DFT results

With B2GP-PLYP-D3(BJ)//ωB97X-D3(BJ), we obtain for dissociative electron attachment to gas-phase Al(SiH₃)Cl₂ producing AlCl₂⁻ and SiH₃ (remark: not checked against measurements) a thermodynamic energy threshold E_thr at 0 K of 0.73 eV.

Calculations on the isolated neutral Sc–Ta diatomic system (lowest unrestricted SCF solution located) with scalar-relativistic r²SCAN yield a net number of unpaired electrons at 0.7 Å of 0.00, a net number of unpaired electrons at 0.8 Å of 0.00, a net number of unpaired electrons at 0.9 Å of 2, a net number of unpaired electrons at 1 Å of 2, a net number of unpaired electrons at 1.1 Å of 2 and a net number of unpaired electrons at 1.2 Å of 2.

With transition-state theory on optB88-vdW//r²SCAN+rVV10, we obtain for the reaction O-H* + HfCl4 → O-HfCl3* + HCl on amorphous InGaZnO4 with 6.9 OH per nm² (1.16 nm² cell, gas at 10 Pa) (remark: not checked against measurements; one patch of a glass that a learned potential made; the slab has a lower form) an activation energy from the local Arrhenius slope for gaseous product desorption at 250 °C of 0.42 eV and a log10[k_des(product) (s⁻¹)] at 250 °C of 11.1.

Calculations on the reaction Si-Si + H2O → Si-OH + H-Si of one molecule with one Si-Si bond in amorphous SiOₓ with x = 1.75 (modelled as Si40O70) (at one 2.29 Å bond picked for a low transition state and as typical, with the attacked Si bonded to 3 O and 1 Si, and the leaving Si to 3 O and 1 Si at angles of 100°, 109° and 120° to the bond) with r²SCAN+rVV10 (remark: the glass is a bond-switching model) yield a calculated electronic gap of the cell at k = 0 before the gas molecule enters of 5.02 eV, a calculated Γ–Γ gap of the periodic cell at the reactant-complex geometry of 4.97 eV, a calculated supercell bandgap at the Γ point in the transition state of 4.95 eV and a calculated Γ-point band gap of the product supercell of 4.99 eV.

With r²SCAN, we obtain for the 13 O atoms (those within 4 Å of the defect) at an O vacancy (charge 0; the missing O was bonded to 1 In, 1 Ga and 2 Zn; nearest metals Ga at 1.6 Å, Zn at 1.7 Å, In at 2.4 Å, Zn at 2.6 Å and Zn at 3.3 Å) in In-Ga-Zn oxide (amorphous, 1:1:4 metal atomic ratio) (remark: not checked against measurements; a learned potential made the glass) a mean initial-state ΔEB(O 1s) relative to the same atoms with no defect of -0.02 eV.

With CCSD(T)//ωB97X-D3(BJ), we obtain for the gas-phase ion-pair formation e⁻ + BMe2(NSi2H6) → BMe(NSi2H6)⁺ + CH3⁻ + e⁻ (remark: not checked against measurements) a thermodynamic energy threshold E_thr at 0 K of 9.74 eV.

Calculations on anatase-phase TiO₂ doped with 1 Ti-site and 1 interstitial Zn per 8-formula-unit cell (relaxed to zero stress, lowest-energy configuration sampled, SG P1, axes as in ideal anatase, a ≤ b) with PBEsol on r²SCAN+rVV10 geometries (remark: not checked against measurements) yield a mean Born dynamical charge of titanium in the a direction of 6.19 e, an average Z*bb(Ti) of 5.87 e, an average c-axis Born charge of titanium of 5.44 e, a mean Born dynamical charge of zinc in the a direction of 2.33 e, an average Z*bb(Zn) of 2.32 e and an average c-axis Born charge of zinc of 2.58 e.

Calculations on an O atom (bonded to 3 In at 2.06 to 2.27 Å) in In-Zn-O in the amorphous phase (In:Zn at. ratio 5:1) (no defects, quench #2) with LAK on r²SCAN geometries (remark: such values missed their lab check; a learned potential made the glass) yield a nuclear quadrupole coupling constant C_Q of ¹⁷O of 4.87 MHz.